{"compound": "CdIn2SnO6", "space_group": "R3", "system": "+3% uniaxial strain along [1-100], other dimensions held", "method": "DFT (PBEsol)", "remark": "doubtful", "static relative permittivity": 14.7}
{"compound": "AuCo2Si2", "space_group": "P4/mbm, #127", "method": "DFT (PBEsol)", "DOS near EF (about ±0.2 eV) [states/eV per atom]": 0.332, "arithmetic mean of the Voigt and Reuss shear moduli [GPa]": 71.84, "VRH Young's modulus [GPa]": 194.2, "elastic modulus C11 [GPa]": 335.0, "elastic modulus C12 [GPa]": 178.7, "elastic modulus C13 [GPa]": 131.9}